CuAl8 in I4/mmm, +1% biaxial strain in the (001) plane / HSEsol / mean density of states in a window of roughly ±0.2 eV centred on EF: 0.289 states/eV per atom / strain-induced change in total energy: 2.140 meV atom⁻¹ / direction-averaged in-plane stress σip (positive for tension): 2.161 GPa